Computed values

With TM, we obtain for rhombohedral CsLi₃Ta₃NbS₁₂ [R3̄, rhombohedral] (remark: doubtful: it includes the strain energy of another functional's geometry) a mixing enthalpy with respect to Im3̄ CsLi₃Ta₄S₁₂ and Im3̄ CsLi₃Nb₄S₁₂ of -0.223 meV atom⁻¹.